Calculated properties

Sr<sub>2</sub>VO<sub>4</sub>Cl (space group Pbcm) was studied in r2SCAN, where its formation energy equals -3.12 eV per atom. Within r2SCAN, Pd<sub>4</sub>VMo<sub>7</sub>N<sub>6</sub> (space group P-6m2) is found to have a formation energy of -0.46 eV per atom.